{"formula": "Mo substituted for Al at the (211) twin boundary of the θ phase CuAl2", "case": "1.36 solute atoms per nm²", "xc": "r2SCAN + Landauer transport", "remark": "this method missed its lab check on pure metals' clean boundaries; may include another fault beside the boundary; may not be converged", "Δγ_GB (specific resistance change from the clean GB) [fΩ m²]": 0.115, "ASR (area-specific resistance) [fΩ m²]": 1.03, "average reflection probability R [%]": 49.5, "specific Landauer conductance (per unit area) [×10¹⁵ S/m²]": 0.4809}
{"formula": "pristine AlN (10-10) facet", "case": "surface Al atom (bonded to 3 N, and to N of the adsorbate; 0.1 Å above the adsorbate-free surface's top heavy atom; one of 3 alike) beside reacted W(NtBu)2(NMe2)2 (split into C10H24N3W (on Al and N) and C2H6N (on Al)), coverage 0.59 per nm²", "xc": "r2SCAN on r2SCAN+rVV10 geometries", "remark": "other products may be lower", "Al Bader charge (ground state) [e]": 2.39, "net Bader charge of the core-ionized aluminum atom, core-hole charge included [e]": 2.66, "initial-state Al 2p3/2 CLS range over like atoms (max − min) [eV]": 0.39}
{"formula": "alpha-aluminum oxide", "sg": "R-3c", "case": "Cu_i-C_O associate, charge +1, spin 1, about C1 symmetry, nucleus: C with 1 Cu at 1.89 Å and 4 Al at 1.97 to 2.11 Å, part of the defect and with the most spin", "xc": "hybrid DFT (HSE06)", "A_iso(¹³C) [MHz]": 26.8, "anisotropic ¹³C HFC A_aniso (A∥ = A_iso + 2A_aniso) [MHz]": 25.7, "integrated spin magnetization in the atom's Voronoi volume [electrons]": 0.920, "s contribution to the site's PAW-sphere spin magnetisation [electrons]": 0.025, "integrated p spin density inside the atomic PAW sphere [electrons]": 0.493}
{"formula": "hydroxylated hexagonal La2O3(0001) surface with 10.0 OH/nm²", "case": "band of the O-H stretch of weakly hydrogen-bonded OH bonded to three La (one mode per cell) at the reacting site after the step O-H* + SiMe3(NMe2) → O-SiMe3* + HNMe2, 1.2 nm² cell", "xc": "DFT-PBEsol", "remark": "such values missed their lab check in r2SCAN+rVV10; one of several forms of this termination; the product may have lower forms", "vibrational frequency in the harmonic approximation [cm-1]": 3655}
{"formula": "V_O with added N near the a-HfO2/a-In2O3 interface", "case": "2.0 Å into the amorphous HfO2 from interface 1", "xc": "TASK", "remark": "one site in one model; the defect moves or rebonds away from this site; includes a wider rearrangement of the stack; the same calculation in HSE06 missed its lab check", "(+4/+1) charge transition level above the VBM of amorphous In2O3 [eV]": 1.24}
{"formula": "otherwise clean Ge(001)-2×1 with in-plane strain ε∥ = −3.0%", "case": "reaction SiH3* → SiH2* + H* (decomposition of an adsorbed fragment; the group's H moves to a surface Ge atom that is three or more bonds from its site, and its Si atom bonds to a surface Ge atom that is two bonds from its site) at the two atoms of one dimer (Ge-SiH3 and Ge-H), 2.41 nm² cell", "xc": "r2SCAN+rVV10", "ΔE_ZPE of activation [eV]": -0.10}
{"formula": "4H-silicon carbide", "sg": "P63mc", "case": "Be_Si-Be_Si associate, in its lowest form at each charge", "xc": "HSEsol", "remark": "the pair may not be bound; not checked against measurements", "P_min (q = -2, E_F at VBM), lowest principal value of the elastic dipole tensor P_ij (P > 0 for expansion) [eV]": -11.1, "second-largest principal value of the elastic dipole tensor P_ij at q = -2 with the Fermi level at the valence band edge (positive sign for expansion) [eV]": -0.2, "largest principal value of the elastic dipole tensor in charge state -2 with the Fermi level at the VBM (positive for lattice expansion) [eV]": 7.8}
{"formula": "cadmium-doped GaAlAs2 (P-4m2) containing 6.8×10²⁰ cm⁻³ of substitutional Cd_Al (6.25% of that sublattice)", "case": "ordered alloy, periodic array of neutral dopants, at the undoped r2SCAN lattice", "xc": "DFT (r2SCAN)", "remark": "not checked against measurements", "(E_VBM − E_F)_SOC − (E_VBM − E_F)_noSOC for the rigid-band pristine host with the same number of holes [eV]": 0.087}